With r2SCAN, we obtain for Heusler Pd2HfIn an enthalpy of formation of -0.7 eV atom⁻¹.

With r2SCAN+rVV10 with HSE06 band edges, we obtain for the molybdenum diboride (01-12)/hexagonal gallium nitride (11-20) interface (remark: this method failed a lab check: a barrier's change between two metals on one substrate) a φ_Bn of 0.622 eV and a φ_Bp of 2.58 eV.

With r2SCAN+rVV10, we obtain for a film of gold(111) on sodium selenide (111) (remark: this method failed a lab check: work of separation) a work of separation (WoS) of 0.595 J m-2.

Calculations on a film of rubidium hexachlorostannate (110) on barium stannate (110) with r2SCAN+rVV10 yield a work of separation (WoS) of 0.735 J m-2, a minimum interfacial distance of 1.99 Å and an interface dipole potential of -0.421 eV.

Calculations on LiZn2InO4 (space group R-3m) with HSE06 yield a theoretical VBM–CBM gap of 2.9 eV.

With r2SCAN+rVV10, we obtain for a film of iron(111) on beryllium sulfide (111)A, fit 3 (remark: this method failed a lab check: work of separation) a work of separation (WoS) of 1.95 J m-2.

With r2SCAN+rVV10 with HSE06 band edges, we obtain for strontium tungstate (001) on top of Bi2MoO6(100) a valence-band offset (SrWO4 minus Bi2MoO6) of -0.710 eV and a conduction-band offset (SrWO4 minus Bi2MoO6) of 2.19 eV.

Calculations on MoSi2N4/tungsten sulfoselenide bilayer with HSE06 with r2SCAN's spin-orbit shift yield a theoretical bandgap of WSeS of 1.90 eV and a theoretical bandgap of MoSi2N4 of 2.40 eV.

With r2SCAN+rVV10, we obtain for a film of YZn(110) on strontium sulfide (100), fit 2 a minimum interfacial distance of 2.87 Å and an interface dipole potential of 1.79 eV.

Calculations on zinc sulfide (001) covered by lutetium with r2SCAN yield a γ_int of -3.82 J m-2.

Calculations on bismuth indate (110) on top of neodymium diselenide (100) with r2SCAN+rVV10 with HSE06 band edges (remark: 4f levels left out) yield a valence-band offset (BiInO3 minus NdSe2) of -2.12 eV and a conduction-band offset (BiInO3 minus NdSe2) of 1.27 eV.

Calculations on a film of zirconium ditelluride (0001) on vanadium pentoxide (001) with r2SCAN+rVV10 (remark: this method failed a lab check: work of separation) yield a work of separation (WoS) of 0.276 J m-2.